Crystal, Space group, System, measured, Functional, Result
Sc4BiSb3, Cmmm, -, -, PBEsol, E_f -0.92 eV per atom
δ-hafnium nitride, -, -, -, AM05, mean density of states in a window of roughly ±0.4 eV centred on E_F 0.292 states/eV per atom
LuCu2GaS4, #82, -, -, HSE06, calculated E_g 2.64 eV
Cu4Ag4Ge, I4/mmm, -, -, SevenNet-0 (machine-learned potential), V/N 15.2 Å^3/atom
Ca3Ga6BiSb2, #12, -, -, PBEsol, mean Ga-site bond distance (CN = 12) 3.173 angstrom
strontium hafnate (SrHfO3), #167, -, "SrHfO3 (cubic perovskite, Pm-3m): band gap 6.1 eV", PBEsol+SOC, calculated E_g 4.02 eV
IrPt3Si8, #221, -, -, vdW-DF2, V/N 17.7 Å^3/atom
Mg2CdZnSe2S2, Cm, -, -, vdW-DF3-opt1, calculated E_g 1.61 eV
iron(II) sulfide (FeS), #129, -2% axial strain in the [100] direction, -, HSE06+D3(BJ), lowest zone-centre optic mode frequency (negative when imaginary) 268.1 cm-1
Zr3TaC4, #65, -, -, PBEsol, V/N 12.2 Å^3/atom
Zn4SSeTe2, P3m1, -, -, HSE06, calculated minimum direct energy gap 1.448 eV
VSi2, Fddd, -, -, r2SCAN, mean density of states in a window of roughly ±0.2 eV centred on E_F 0.423 states/eV per atom